First-principles data

Crystal & Space group & System & Functional & Remark & Result \\
\hline
Fe14CoNi & I4/mmm & +1% biaxial strain in the (001) plane & MEAM (force field) & - & elastic strain energy 1.518 meV atom⁻¹; average in-plane stress (tensile positive) 2.088 GPa \\
Zn$_2$MgCd$_3$Se$_5$Te & Cm & +0.75% shear, axes [100] and [010] & PET-OMAD-S (machine-learned potential) & - & elastic strain energy 0.072 meV atom⁻¹; τ 0.101 GPa \\
Co5Cu & P2/m & -3% biaxial strain in the (010) plane & PET-OMat-S (machine-learned potential) & - & elastic strain energy 22.34 meV atom⁻¹; average in-plane stress (tensile positive) -11.11 GPa \\
Cu$_2$NiIr & C2/m & (100) plane strained biaxially by +2%, remaining dimensions unchanged & PET-OMat-S (machine-learned potential) & - & elastic strain energy 14.03 meV atom⁻¹; average in-plane stress (tensile positive) 8.701 GPa \\
Hf$_2$Ge & I4/mcm & (110) biaxial strain, ε = +1.6% & LDA & - & elastic strain energy 8.196 meV atom⁻¹; average in-plane stress (tensile positive) 4.518 GPa \\
brookite (titania) & - & +4.5% shear, axes [010] and [001] & Buckingham (force field) & - & elastic strain energy 10.55 meV atom⁻¹; τ 7.091 GPa \\
GaAlCo$_6$ & P4/mmm & (110) plane strained biaxially by +1.5%, remaining dimensions unchanged & CHGNet 0.3.0 (machine-learned potential) & doubtful: it relaxed to a cell whose proportions differ from the given one's by over 8% & elastic strain energy 5.500 meV atom⁻¹; average in-plane stress (tensile positive) 5.135 GPa \\
GaAl$_3$Ir$_2$Zr$_2$ & Cm & (010) plane strained biaxially by +3%, remaining dimensions unchanged & PET-OMat-S (machine-learned potential) & - & elastic strain energy 26.47 meV atom⁻¹; average in-plane stress (tensile positive) 7.582 GPa \\
In$_6$GaAlN$_8$ & P3m1 & (0001) biaxial strain, ε = +2.4% & PET-OMat-S (machine-learned potential) & - & elastic strain energy 13.54 meV atom⁻¹; average in-plane stress (tensile positive) 5.902 GPa \\
Ni$_3$CaSi$_2$ & P6/mmm & (10$\bar{1}$0) biaxial strain, ε = -2% & PET-OMat-S (machine-learned potential) & - & elastic strain energy 9.323 meV atom⁻¹; average in-plane stress (tensile positive) -5.451 GPa \\
Al$_2$In$_4$P$_5$As & P3m1 & (0001) biaxial strain, ε = -0.8% & GFN1-xTB (tight binding) & - & elastic strain energy 1.173 meV atom⁻¹; average in-plane stress (tensile positive) -0.964 GPa \\
Pb3SnSeTe2S & Pmm2 & -1.6% biaxial strain in the (001) plane & r2SCAN & doubtful: the cell may not be fully relaxed & elastic strain energy 5.132 meV atom⁻¹ \\
Cr6IrRh & Pm-3 & +2% biaxial strain in the (001) plane, other dimensions held & r2SCAN & doubtful & elastic strain energy 19.12 meV atom⁻¹ \\
trigonal WMoAs2Br2 & P3m1 & +1% equibiaxial strain in (0001) & rev-vdW-DF2 & - & elastic strain energy 2.141 meV atom⁻¹; average in-plane stress (tensile positive) 1.765 GPa \\
Ga$_6$N$_2$P$_3$As & P3m1 & +4.5% shear, axes [1$\bar{1}$00] and [0001] & optPBE-vdW & - & elastic strain energy 4.942 meV atom⁻¹; τ 1.883 GPa \\
ZnCd$_3$Mg$_2$O$_6$ & P2/m & -1.5% axial strain in the [010] direction & PBEsol & - & elastic strain energy 1.464 meV atom⁻¹; uniaxial tensile stress (negative in compression) -2.535 GPa \\
Nb3MoRu2 & P4/mmm & -0.75% uniaxial strain along [001] & MS0 & - & elastic strain energy 1.962 meV atom⁻¹; uniaxial tensile stress (negative in compression) -2.219 GPa \\
AlBiS & Cmc21 & -3% biaxial strain in the (001) plane & PBEsol & doubtful & elastic strain energy 15.24 meV atom⁻¹ \\
2H delafossite cuprous chromite & - & (0001) biaxial strain, ε = -1.5% & MACE-MPA-0 (machine-learned potential) & - & elastic strain energy 4.021 meV atom⁻¹; average in-plane stress (tensile positive) -3.870 GPa \\
AlInSb$_2$ & R3m & (0001) biaxial strain, ε = +1% & rev-vdW-DF2 & - & elastic strain energy 1.846 meV atom⁻¹; average in-plane stress (tensile positive) 0.874 GPa \\
Bi$_3$Ba$_4$LiO$_{12}$ & Im$\bar{3}$m & under uniaxial strain of +2% in the [111] direction, other dimensions fixed & MACE-MPA-0 (machine-learned potential) & - & elastic strain energy 2.780 meV atom⁻¹; uniaxial tensile stress (negative in compression) 2.717 GPa \\
Sn$_7$S$_2$Se$_2$Te$_3$ & R$\bar{3}$m & (0001) biaxial strain, ε = +1.2% & PET-OMat-S (machine-learned potential) & - & elastic strain energy 1.709 meV atom⁻¹; average in-plane stress (tensile positive) 0.696 GPa \\
CuThPO & P4/nmm & (110) biaxial strain, ε = -2% & MACE-MPA-0 (machine-learned potential) & - & elastic strain energy 8.167 meV atom⁻¹; average in-plane stress (tensile positive) -4.245 GPa \\
ZnHgMg$_3$S$_5$ & R3m & (11$\bar{2}$0) biaxial strain, ε = +1.5% & SevenNet-l3i5 (machine-learned potential) & - & elastic strain energy 2.903 meV atom⁻¹; average in-plane stress (tensile positive) 1.335 GPa \\